Calculated properties

Calculations on a Si vacancy near the SiO2/4H-SiC(1-100) interface (4H-SiC side of interface 2, 0.2 Å deep, C_3O_1 site) with TASK (remark: one site in one model; a metastable level in HSE06; the defect moves or rebonds away from this site; a broken-symmetry spin state; the same calculation in HSE06 missed its lab check) yield a trap energy ET − EV for the 0/-1 transition, with EV of 4H-SiC of 1.03 eV.
Calculations on a Si vacancy near the Al2O3/4H-SiC(0001) interface (in 4H-SiC, 5.9 Å from interface 1 on the Si face (0001) facing Al2O3, bonded to 4 C) with DFT-HSE06 (remark: one site in one model; the defect moves or rebonds away from this site; this method missed its lab check) yield a trap energy ET − EV for the +2/+1 transition, with EV of 4H-SiC of 1.36 eV, a +2/+1 transition level below the CBM of 4H-SiC of 1.77 eV, an E(+2/+1) − EV, with EV of amorphous Al2O3 of 2.86 eV, a trap level (+2/+1) below EC of a-Al2O3 of 2.58 eV, a trap energy ET − EV for the +1/0 transition, with EV of 4H-SiC of 2.05 eV and a +1/0 transition level below the CBM of 4H-SiC of 1.08 eV.